| crystal | space group | case | theory | remark | result |
|---|---|---|---|---|---|
| Ba2SbTaO6 | P4/mmm, #123 | - | r2SCAN | - | density of states within about 0.2 eV of the Fermi level 0.106 states/eV per atom |
| CdSnSbBi | Pmm2, #25 | (100)-plane biaxial strain: -2% | rev-vdW-DF2 | - | density of states within about 0.2 eV of the Fermi level 0.461 states/eV per atom; mean Fermi velocity 6.928 10⁵ m/s; mean in-plane stress, positive in tension -0.883 GPa |
| Al2Nb | P6/mmm, #191 | - | r2SCAN | - | density of states within about 0.2 eV of the Fermi level 0.585 states/eV per atom; mean Fermi velocity 4.379 10⁵ m/s |
| CaPd2P2 | I4/mmm, #139 | (001)-plane biaxial strain: +2% | PBE | - | density of states within about 0.2 eV of the Fermi level 0.348 states/eV per atom |
| Fe5Ni3Pt2 | R-3m, #166 | - | r2SCAN | - | density of states within about 0.2 eV of the Fermi level 1.060 states/eV per atom; spin polarisation near the Fermi level -70.27 %; largest spin moment on one atom 3.207 μB |
| V3GeS4O | P-6m2 | - | PBEsol | - | density of states within about 0.2 eV of the Fermi level 0.631 states/eV per atom; spin polarisation near the Fermi level 72.98 %; largest spin moment on one atom 1.855 μB |
| Zn2SSe | R-3m, #166 | - | PBEsol | - | density of states within about 0.2 eV of the Fermi level 0.225 states/eV per atom; mean Fermi velocity 4.127 10⁵ m/s |
| RuNbO4 | Cmmm | - | BLYP | - | density of states within about 0.2 eV of the Fermi level 0.603 states/eV per atom; spin polarisation near the Fermi level -41.57 %; largest spin moment on one atom 0.700 μB |
| W3Ta3PtAg | Pmmm, #47 | - | r2SCAN+SOC | - | density of states within about 0.2 eV of the Fermi level 0.745 states/eV per atom |
| Zr2NbN3 | P-6m2, #187 | - | PBEsol | - | density of states within about 0.2 eV of the Fermi level 0.575 states/eV per atom |
| MgAu2Al | P6_3/mmc, #194 | -3% uniaxial strain parallel to [0001] | PBE | doubtful: the k-mesh, or the interpolation on it, may be too coarse | density of states within about 0.2 eV of the Fermi level 0.224 states/eV per atom |
| Pb2ZrTaO6 | P4/mmm, #123 | - | PBEsol | - | density of states within about 0.2 eV of the Fermi level 0.435 states/eV per atom |